Calculated properties

- (0001)-oriented Rb₄Zr₅O₁₂ surface (No. 148): r2SCAN+rVV10 surface energy per unit area 0.25 J/m^2
- ordered MoTe₁.₅Se₀.₅ (No. 156): r2SCAN+rVV10 shear elastic modulus 31 GPa, Young's modulus of elasticity 75 GPa
- KLi₂AgP₂O₇ (No. 20): r2SCAN+rVV10 formation energy per atom -2.27 eV atom⁻¹
- Ge₃Mo₄N₃ (No. 193): r2SCAN formation energy per atom -0.13 eV atom⁻¹
- TaW₂MoTcO₁₅ (No. 161): HSE06 calculated energy gap 2.42 eV
- inverse spinel Mg2SnO4 (Imma): HSE06 calculated energy gap 4.48 eV
- PbScIn₉Hf(BO₃)₁₂ (No. 143): r2SCAN calculated energy gap 2.93 eV
- Cu₂₄Al₇Sn (No. 44): r2SCAN bulk modulus 149 GPa
- (101)-oriented ScPd₆Sn surface (No. 123): r2SCAN surface energy per unit area 1.61 J/m^2
- V₂O₅ (No. 135): r2SCAN (remark: with most of the surface rearranged) weighted surface energy γ̄ (Wulff shape) 0.18 J/m^2, relative area of the most exposed facet family in the Wulff construction 72 %, flatness of the Wulff polyhedron 1, elongation of the equilibrium morphology 2.92, degree of sphericity of the equilibrium crystal habit 0.77, E_f of a 5 nm nanoparticle -2.431 eV atom⁻¹
- (101̄0)-oriented V₄Mo₃Tc surface (No. 166): r2SCAN surface energy per unit area 3.22 J/m^2
- MgIn₂N₂ (No. 166), point defect Hᵢ: r2SCAN (remark: may include the filling of a band) binding energy of an extra hydrogen atom to the host lattice -0.87 eV
- (001)-oriented orthorhombic CsPbBr₃ surface: r2SCAN+rVV10 ionization potential (IP) 5.99 eV [lab value: CsPbBr3 (orthorhombic perovskite, Pnma): ionisation energy 5.3 eV (polycrystalline film, measured in air, photoelectron spectroscopy in air)]
- (100)-oriented LuHfF₇ surface (No. 14): r2SCAN ionization potential (IP) 10.33 eV
- CeCu₃Al₄O₁₂ (No. 204): r2SCAN (remark: the magnetic order is undecided) magnetic moment 0.05 Bohr magnetons per atom
- InNb2MoO6 (Amm2): r2SCAN theoretical density 5.38 g/cc, formation energy ΔE_cp relative to the most competing phases 153 meV per atom, cohesive energy per atom 6.00 eV atom⁻¹, N(E_F) 0.24 per eV per atom
- (111̄)-oriented ThZrO₄ surface (No. 13): r2SCAN ionization potential (IP) 6.55 eV
- LiBa₃SiTe₄I₃ (No. 173): HSE06 magnetic moment 0.00 Bohr magnetons per atom
- CaAsOF5 (P1): r2SCAN V/N 13.5 Å³ per atom
- La₃GeN (No. 221): r2SCAN theoretical density 6.59 g/cc, formation energy ΔE_cp relative to the most competing phases 44 meV per atom, cohesive energy per atom 5.13 eV atom⁻¹, N(E_F) 0.61 per eV per atom
- CaBi₆S₉ (No. 162): r2SCAN+rVV10 formation energy per atom -0.57 eV atom⁻¹
- Hf₄Te₉ (No. 164): r2SCAN+rVV10 formation energy per atom -0.83 eV atom⁻¹
- Lu₃Zr₁₃C₁₄ (No. 221): r2SCAN magnetic moment 0.00 Bohr magnetons per atom
- Sr₄LaAsSe₄ (No. 84): HSE06 calculated energy gap 1.29 eV
- (111)-oriented ordered MgZr₀.₅Ti₀.₅N₂ surface (No. 10), slab: large: the study of adsorption in HSE06 (starting from r2SCAN+rVV10's structures) CO adsorption energy (HSE06) -0.81 eV
- (001)-oriented TaCoNi₂ surface (No. 59): r2SCAN surface energy per unit area 2.48 J/m^2
- YSc₇V₇O₂₈(NO₄) (No. 42): HSE06 magnetic moment 0.00 Bohr magnetons per atom
- FeCo2 (I4/mmm): r2SCAN formation energy per atom -0.14 eV atom⁻¹
- MgGeO₃ (No. 62): r2SCAN+rVV10 formation energy per atom -2.40 eV atom⁻¹ [lab value: MgGeO3 (phase not stated): formation enthalpy -1208.3 kJ/mol (298 K)]
- (100)-oriented Cs₄Ca₃As₂S₂ surface (No. 66): HSE06, as a correction to r2SCAN+rVV10 ionisation potential at the HSE06 level 2.79 eV, HSE06 electron affinity of the most stable surface 0.10 eV
- Cs3Sc8S12 (P2/m), (001) surface: r2SCAN+rVV10 surface energy per unit area 0.42 J/m^2
- hcp Ir (No. 194): r2SCAN theoretical density 22.38 g/cc, formation energy ΔE_cp relative to the most competing phases 90 meV per atom, cohesive energy per atom 7.03 eV atom⁻¹, N(E_F) 1.11 per eV per atom [lab value: Ir (Fm-3m): cohesive energy 665 kJ/mol (atomisation enthalpy); Ir (fcc, Fm-3m): density 22.65 g/cm³ (0 K)]